Calculated properties

* TaSi$_{4}$C$_{5}$ (space group P3m1), point defect N$_{\mathrm{C}}$ (site 3 of 5), sublattice concentration 1/20: DFT-r2SCAN lattice parameter a 3.122 Å, cell length c 13.12 Å, average distance from the dopant site to its 4 nearest neighbors 1.976 Å, relative variation of the volume per atom -0.590 %
* Ta2Nb2AsP3 (space group Cm): DFT-PBEsol lattice parameter a 11.83 Å, cell parameter along the b axis 3.341 Å, cell length c 13.40 Å, conventional unit-cell parameter β 106.4 °
* ZrCl$_{4}$ (space group P-1), point defect Br$_{\mathrm{Cl}}$ (1-fold site), sublattice concentration 1/24: r2SCAN+D3(BJ) lattice parameter a 6.223 Å, cell parameter along the b axis 6.321 Å, cell length c 7.400 Å, mean shortest interatomic distance from the doping site 2.468 Å, relative variation of the volume per atom 1.045 %
* cubic perovskite CaSnO$_{3}$, point defect Sr$_{\mathrm{Ca}}$, sublattice concentration 1/8: DFT-PBE lattice parameter a 4.069 Å, average distance from the dopant site to its 12 nearest neighbors 2.898 Å, relative variation of the volume per atom 0.417 %
* MgAg$_{6}$Cl$_{8}$ (space group I4/mmm): DFT-PBEsol lattice parameter a 7.672 Å, cell length c 10.85 Å
* MgHgZn3S5 (space group Cm): DFT-PBE lattice parameter a 6.845 Å, cell parameter along the b axis 3.952 Å, cell length c 16.44 Å
* TiSiC2 (space group R3m), Zr substituting for Ti, under -1% of biaxial strain in the (0001) plane (on the ordered crystal's own axes), 1 in 16: DFT-PBEsol lattice parameter a 3.138 Å, cell length c 16.15 Å, average distance from the dopant site to its 4 nearest neighbors 2.123 Å, relative variation of the volume per atom 0.476 %
* ordered CdSe$_{0.25}$Te$_{0.75}$ (space group R3m), point defect In$_{\mathrm{Cd}}$ (site 1 of 4), with 25% indium: DFT-PBEsol lattice parameter a 4.579 Å, cell length c 45.16 Å, average distance from the dopant site to its 4 nearest neighbors 2.852 Å, relative variation of the volume per atom 4.587 %
* GaBAs$_{2}$ (space group P-4m2), point defect Si$_{\mathrm{Ga}}$, with 10% silicon: DFT-PBE lattice parameter a 3.700 Å, cell length c 5.423 Å, average distance from the dopant site to its 4 nearest neighbors 2.383 Å, relative variation of the volume per atom -0.192 %
* W4Se5Te3 (space group P3m1), Bi substituting for Se (site 3 of 5), 1 in 15: PBE+D3(BJ) lattice parameter a 3.364 Å, cell length c 26.41 Å, average distance from the dopant site to its 3 nearest neighbors 2.855 Å, relative variation of the volume per atom 1.093 %
* W$_{2}$Mo (space group Fmmm): DFT-PBEsol lattice parameter a 3.146 Å, cell parameter along the b axis 4.454 Å, cell length c 13.36 Å, calculated density 16.45 g/cm³, average nearest-neighbor distance 2.723 Å, smallest interatomic separation 2.723 Å
* Ta$_{3}$Nb$_{3}$C$_{2}$N (space group P3): DFT-PBEsol lattice parameter a 5.339 Å, cell length c 4.917 Å
* alpha-quartz SiO$_{2}$ (space group P3$_{2}$21): DFT-PBEsol lattice parameter a 4.959 Å, cell length c 5.452 Å [experiment: a = 4.913, c = 5.405 Å (α-quartz)]
* GeSi$_{5}$ (space group C2/m), point defect As$_{\mathrm{Ge}}$, sublattice concentration 1/6: DFT-PBEsol lattice parameter a 6.701 Å, cell parameter along the b axis 11.58 Å, cell length c 6.340 Å, average distance from the dopant site to its 4 nearest neighbors 2.448 Å, relative variation of the volume per atom -0.121 %
* Nb2WMoSe8 (space group Pmm2): r2SCAN+rVV10 lattice parameter a 3.384 Å, cell parameter along the b axis 12.99 Å, cell length c 5.867 Å
* MgCd$_{4}$STe$_{4}$ (space group Cm): DFT-r2SCAN lattice parameter a 15.01 Å, cell parameter along the b axis 4.534 Å, cell length c 11.08 Å, calculated density 5.158 g/cm³, average nearest-neighbor distance 2.708 Å, conventional unit-cell parameter β 119.8 °
* MnNiZn$_{2}$Te$_{4}$ (space group Pmm2), +2% biaxial strain in the (001) plane, {001} in the parent tetragonal cell: DFT-PBE (remark: doubtful) lattice parameter a 4.404 Å, cell parameter along the b axis 8.758 Å, cell length c 5.951 Å
* In$_{5}$Ga$_{2}$P$_{7}$ (space group Cm), point defect Sn$_{\mathrm{In}}$ (site 3 of 3), sublattice concentration 1/10: DFT-PBEsol lattice parameter a 7.068 Å, cell parameter along the b axis 28.42 Å, cell length c 4.116 Å, average distance from the dopant site to its 4 nearest neighbors 2.578 Å, relative variation of the volume per atom 1.063 %
* Sc2Ge2Te5 (space group P-3m1), Sb substituting for Te (next to 3 Ge and 3 Sc), 5% Sb: r2SCAN+rVV10 lattice parameter a 4.152 Å, cell length c 17.13 Å, average distance from the dopant site to its 6 nearest neighbors 2.938 Å, relative variation of the volume per atom -0.672 %
* Ta$_{3}$NbC$_{3}$ (space group R3m), point defect Sn$_{\mathrm{Ta}}$ (site 1 of 3), with 8.33% tin: DFT-PBEsol lattice parameter a 3.124 Å, cell length c 30.60 Å, average distance from the dopant site to its 6 nearest neighbors 2.314 Å, relative variation of the volume per atom 1.364 %
* ordered Hf$_{0.75}$Zr$_{0.25}$S$_{2}$ (space group P-3m1): rVV10 lattice parameter a 3.677 Å, cell length c 23.38 Å
* SrNbO$_{3}$ (space group R-3m): DFT-r2SCAN lattice parameter a 5.709 Å, cell length c 6.994 Å, calculated density 5.767 g/cm³, average nearest-neighbor distance 2.186 Å, average distance between Nb and its 6 nearest neighbours 2.019 Å
* Al$_{2}$NP (space group R3m), point defect S$_{\mathrm{P}}$, with 12.5% sulfur: DFT-PBE lattice parameter a 3.475 Å, cell length c 17.50 Å, relative variation of the volume per atom -0.287 %
* WNi (space group P4/mmm): DFT-PBEsol lattice parameter a 2.652 Å, cell length c 3.688 Å, calculated density 15.53 g/cm³, average nearest-neighbor distance 2.630 Å, smallest interatomic separation 2.630 Å